First-principles data

HSE06@PBE predicts that 3R-tungsten disulfide (at 1.5 GPa) has a calculated direct gap E<sub>g</sub>,dir of 2.497 eV. Experiment gives WS2 (3R, R3m) at ambient pressure a smallest direct gap of 2.06 eV (77 K, A exciton transition energy, exciton binding not added).